{"formula": "BaAs3", "sg": "No. 12", "xc": "r²SCAN+rVV10", "Q_LSP (−ε′/ε″) at 800 nm": 0.00}
{"formula": "Cu2SnTe3", "sg": "No. 44", "xc": "r²SCAN+rVV10", "Q_LSP (−ε′/ε″) at 800 nm": 0.00}